Computed values

Aluminum-site magnesium in AlScTeO$_{6}$ [P-31c] was studied in r²SCAN with HSE06 band edges (remark: further charges may be stable), where its (1-/0) thermodynamic transition level above the valence band edge equals 1.21 eV and its (1-/0) thermodynamic transition level below the conduction band edge equals 4.09 eV.
V on Li's site in Li2O [Fm-3m] was studied in r²SCAN with HSE06 band edges, where its (0/1+) thermodynamic transition level above the valence band edge equals 4.73 eV, its (0/1+) thermodynamic transition level below the conduction band edge equals 1.93 eV, its (1-/0) thermodynamic transition level above the valence band edge equals 5.76 eV and its (1-/0) thermodynamic transition level below the conduction band edge equals 0.90 eV.
A zinc-on-rhodium antisite defect in RhZnF$_{5}$ [C2/c] was studied in HSE06 hybrid DFT (remark: further charges may be stable), where its (1-/0) thermodynamic transition level above the valence band edge equals 0.63 eV and its (1-/0) thermodynamic transition level below the conduction band edge equals 2.60 eV.
Within r²SCAN with HSE06 band edges, oxygen-site fluorine in β-TeO$_{3}$ is found to have a (0/1+) thermodynamic transition level above the valence band edge of 2.88 eV and a (0/1+) thermodynamic transition level below the conduction band edge of 0.05 eV.
Within PBE0, interstitial oxygen adjacent to oxygen-site chlorine in α-Al$_{2}$O$_{3}$ [R-3c] is found to have a (1+/2+) thermodynamic transition level above the valence band edge of 1.26 eV and a (1-/1+) thermodynamic transition level above the valence band edge of 4.22 eV.
Within r²SCAN with HSE06 band edges, interstitial sulfur in Sc$_{2}$ZnS$_{4}$ thiospinel is found to have a (1+/2+) thermodynamic transition level above the valence band edge of 0.24 eV, a (1+/2+) thermodynamic transition level below the conduction band edge of 1.33 eV, a (0/1+) thermodynamic transition level above the valence band edge of 0.44 eV and a (0/1+) thermodynamic transition level below the conduction band edge of 1.13 eV.
N on O's site in Cu2MoO4 [Fddd] was studied in HSE06 hybrid DFT, where its (1-/0) thermodynamic transition level above the valence band edge equals 0.85 eV and its (1-/0) thermodynamic transition level below the conduction band edge equals 1.69 eV.
Silicon-site germanium adjacent to silicon-site aluminum in beta-Si$_{3}$N$_{4}$ was studied in PBE0 (remark: Al_Si–Ge_Si(-3) has rearranged away from the named sites; some electrons of Al_Si–Ge_Si(-3) may be the host's own), where its (3-/1-) thermodynamic transition level above the valence band edge equals 5.44 eV.
Within HSE06 hybrid DFT, barium-site lanthanum in rock-salt BaO is found to have a (0/1+) thermodynamic transition level above the valence band edge of 3.32 eV and a (0/1+) thermodynamic transition level below the conduction band edge of 0.00 eV.
B vacancy in Sr7Zr(BO3)6 [R-3] was studied in r²SCAN with HSE06 band edges, where its (1+/2+) thermodynamic transition level above the valence band edge equals 0.65 eV, its (1+/2+) thermodynamic transition level below the conduction band edge equals 5.21 eV, its (0/1+) thermodynamic transition level above the valence band edge equals 1.41 eV, its (0/1+) thermodynamic transition level below the conduction band edge equals 4.46 eV, its (1-/0) thermodynamic transition level above the valence band edge equals 2.37 eV and its (1-/0) thermodynamic transition level below the conduction band edge equals 3.50 eV.
S vacancy in chalcopyrite AgGaS2 [I-42d] was studied in HSE06 hybrid DFT, where its (0/2+) thermodynamic transition level above the valence band edge equals 0.86 eV, its (0/2+) thermodynamic transition level below the conduction band edge equals 1.39 eV, its (1-/0) thermodynamic transition level above the valence band edge equals 1.82 eV and its (1-/0) thermodynamic transition level below the conduction band edge equals 0.43 eV.
Within HSE06 hybrid DFT, C on O's site in Gd2S3-type Y2O3 [Pnma] (site 4c at 0.13 0.25 0.78) (remark: further charges may be stable) is found to have a (2-/1-) thermodynamic transition level above the valence band edge of 3.41 eV and a (2-/1-) thermodynamic transition level below the conduction band edge of 0.87 eV.
Arsenic-site tellurium in Ge$_{2}$SiAs$_{3}$ [C2/m] (site 4i at 0.34 0 0.95) was studied in r²SCAN+rVV10 with HSE06 band edges (remark: further charges may be stable), where its (1-/1+) thermodynamic transition level above the valence band edge equals 1.06 eV and its (1-/1+) thermodynamic transition level below the conduction band edge equals 0.04 eV.
Hydrogen in an interstitial position in chalcopyrite CdGeAs$_{2}$ was studied in HSE06 hybrid DFT, where its (0/1+) thermodynamic transition level above the valence band edge equals 0.52 eV and its (0/1+) thermodynamic transition level below the conduction band edge equals 0.00 eV.
Within r²SCAN+rVV10 with HSE06 band edges, selenium-site nitrogen in SnBeAg$_{2}$Se$_{4}$ [I-4] is found to have a (1-/0) thermodynamic transition level above the valence band edge of 0.06 eV and a (1-/0) thermodynamic transition level below the conduction band edge of 1.37 eV.
Within r²SCAN with HSE06 band edges, the aluminum vacancy in zinc-blende AlP (remark: further charges may be stable) is found to have a (1+/3+) thermodynamic transition level above the valence band edge of 0.75 eV, a (1+/3+) thermodynamic transition level below the conduction band edge of 1.54 eV, a (1-/1+) thermodynamic transition level above the valence band edge of 1.17 eV, a (1-/1+) thermodynamic transition level below the conduction band edge of 1.12 eV, a (3-/2-) thermodynamic transition level above the valence band edge of 2.08 eV and a (3-/2-) thermodynamic transition level below the conduction band edge of 0.21 eV.
Yttrium-site magnesium in Ba$_{2}$YC$_{2}$O$_{6}$F$_{3}$ [Pbcn] was studied in DD-RSH-CAM (remark: further charges may be stable), where its (1-/0) thermodynamic transition level above the valence band edge equals 2.84 eV and its (1-/0) thermodynamic transition level below the conduction band edge equals 7.29 eV.
Within r²SCAN with HSE06 band edges, strontium-site samarium in Sc$_{2}$SrS$_{4}$ [Pnma] (remark: 4f levels left out) is found to have a (0/1+) thermodynamic transition level above the valence band edge of 2.30 eV and a (0/1+) thermodynamic transition level below the conduction band edge of 0.03 eV.
Li on Ga's site next to Zn on Ga's site in wurtzite GaN [P63mc] was studied in r2SCAN meta-GGA (remark: the host may rearrange around Li_Ga–Zn_Ga(0)), where its (1-/0) thermodynamic transition level above the valence band edge equals 0.19 eV.
The oxygen vacancy adjacent to zirconium-site yttrium in ZrHfO$_{4}$ [Pc] (an ordered alloy) was studied in HSE06 hybrid DFT, where its (3-/1-) thermodynamic transition level above the valence band edge equals 5.28 eV and its (3-/1-) thermodynamic transition level below the conduction band edge equals 0.31 eV.
Mg vacancy in Mg2CdTe3 [Cc] (site 4a at 0 0.08 0) was studied in HSE06 hybrid DFT (remark: further charges may be stable), where its (0/2+) thermodynamic transition level above the valence band edge equals 0.56 eV, its (0/2+) thermodynamic transition level below the conduction band edge equals 2.15 eV, its (1-/0) thermodynamic transition level above the valence band edge equals 1.00 eV, its (1-/0) thermodynamic transition level below the conduction band edge equals 1.71 eV, its (2-/1-) thermodynamic transition level above the valence band edge equals 1.00 eV and its (2-/1-) thermodynamic transition level below the conduction band edge equals 1.71 eV.
Molybdenum-site niobium in Mo$_{3}$Bi$_{2}$O$_{12}$ [P2$_{1}$/c] (site 4e at 0.42 0.65 0.11) was studied in HSE06 hybrid DFT, where its (1+/2+) thermodynamic transition level above the valence band edge equals 0.84 eV, its (1+/2+) thermodynamic transition level below the conduction band edge equals 2.84 eV, its (1-/1+) thermodynamic transition level above the valence band edge equals 0.85 eV and its (1-/1+) thermodynamic transition level below the conduction band edge equals 2.84 eV.
Interstitial fluorine in ZrSrF$_{6}$ [Cmme] was studied in r²SCAN with HSE06 band edges, where its (0/1+) thermodynamic transition level above the valence band edge equals 0.88 eV, its (0/1+) thermodynamic transition level below the conduction band edge equals 7.84 eV, its (1-/0) thermodynamic transition level above the valence band edge equals 2.94 eV and its (1-/0) thermodynamic transition level below the conduction band edge equals 5.78 eV.
Strontium-site lithium in SrBa$_{4}$O$_{5}$ [I4/m] was studied in DD-RSH-CAM, where its (1-/1+) thermodynamic transition level above the valence band edge equals 1.59 eV and its (1-/1+) thermodynamic transition level below the conduction band edge equals 3.21 eV.
Within HSE06 hybrid DFT, a selenium-on-bismuth antisite defect in Bi$_{2}$Ca$_{2}$Se$_{5}$ [P-3m1] (remark: further charges may be stable) is found to have a (1-/1+) thermodynamic transition level above the valence band edge of 0.66 eV and a (1-/1+) thermodynamic transition level below the conduction band edge of 0.78 eV.
Within HSE06 hybrid DFT, interstitial S in Sr3B2S6 [C2/c] (remark: further charges may be stable) is found to have a (2-/0) thermodynamic transition level above the valence band edge of 1.79 eV and a (2-/0) thermodynamic transition level below the conduction band edge of 1.51 eV.
F on O's site in Ca2B6O11 [P21/c] (site 4e at 0.07 0.2 0.15) was studied in HSE06 hybrid DFT, where its (1-/1+) thermodynamic transition level above the valence band edge equals 5.35 eV and its (1-/1+) thermodynamic transition level below the conduction band edge equals 2.17 eV.
Within HSE06 hybrid DFT, Mg on Sm's site in Sm2Ti2O5S2 [I4/mmm] (remark: further charges may be stable; 4f levels left out) is found to have a (1-/0) thermodynamic transition level above the valence band edge of 0.03 eV and a (1-/0) thermodynamic transition level below the conduction band edge of 1.95 eV.
Zn on Sn's site in Zn2SnSiP4 [I-4] was studied in r²SCAN with HSE06 band edges (remark: further charges may be stable), where its (1-/0) thermodynamic transition level above the valence band edge equals 0.17 eV, its (1-/0) thermodynamic transition level below the conduction band edge equals 1.78 eV, its (2-/1-) thermodynamic transition level above the valence band edge equals 0.51 eV and its (2-/1-) thermodynamic transition level below the conduction band edge equals 1.44 eV.
A sulfur-on-cadmium antisite defect in Cd$_{2}$MgS$_{3}$ [Imm2] was studied in HSE06 hybrid DFT, where its (2-/1-) thermodynamic transition level above the valence band edge equals 2.30 eV and its (2-/1-) thermodynamic transition level below the conduction band edge equals 0.48 eV.
Within r²SCAN+rVV10 with HSE06 band edges, a lithium-on-mercury antisite defect in HgLiCsTe$_{2}$ [I-4m2] (remark: further charges may be stable) is found to have a (1-/1+) thermodynamic transition level above the valence band edge of 0.05 eV and a (1-/1+) thermodynamic transition level below the conduction band edge of 1.45 eV.
The nitrogen vacancy adjacent to nitrogen-site oxygen in wurtzite AlN [P6$_{3}$mc] was studied in HSE06 hybrid DFT, where its (2-/1-) thermodynamic transition level above the valence band edge equals 5.17 eV and its (2-/1-) thermodynamic transition level below the conduction band edge equals 0.42 eV.